Simulation summary

At the r2SCAN on r2SCAN+rVV10 geometries level, a vacuum-separated Hf0.5Zr0.5O2 (100) slab containing 8 cation planes and constructed from the tetragonal structure (space group P42/nmc) (indices in the a, b, c = 3.6, 3.6, 5.2 Å setting, Hf/Zr alternating plane by plane, after adsorption of 1 H2O per side per 37 Å² cell) (remark: not checked against measurements; it may have no barrier to the lower form; sensitive to the arrangement of H; only metastable) shows an absolute difference in E_vac between the top and bottom surfaces of 0.00 eV.